{"formula": "cubic trichromium silicide", "sg": "No. 223", "case": "Mg on the Si site (Mg_Si), 1/8 substitution", "xc": "HSE", "substitution energy [eV]": 4.1}